Task: estimate the r²SCAN result for Zr3VC3N in R3m.
Answer: volumetric mass density 6.608 g/cm3, average distance from each atom to its closest neighbor 2.240 angstrom, a-axis length 3.238 angstrom, unit-cell edge length c 31.11 angstrom and average of the 6 shortest interatomic distances from the Zr site 2.309 angstrom

Task: estimate the PBEsol result for Ni4FeAl5 in P4/mmm, No. 123.
Answer: volumetric mass density 6.055 g/cm3, average distance from each atom to its closest neighbor 2.464 angstrom, a-axis length 2.862 angstrom, unit-cell edge length c 14.25 angstrom and average of the 12 shortest interatomic distances from the Ni site 2.607 angstrom

Task: estimate the r²SCAN result for MgGe3S2Se2 in R-3m, No. 166.
Answer: volumetric mass density 4.670 g/cm3, average distance from each atom to its closest neighbor 2.728 angstrom, a-axis length 3.880 angstrom, unit-cell edge length c 37.98 angstrom and average of the 6 shortest interatomic distances from the Ge site 2.772 angstrom

Task: estimate the r²SCAN result for MoPb3S6Se2 in C2/m.
Answer: volumetric mass density 5.539 g/cm3, average distance from each atom to its closest neighbor 2.566 angstrom, a-axis length 13.13 angstrom, cell length b 7.802 angstrom, unit-cell edge length c 7.477 angstrom and β (conventional cell) 123.3 °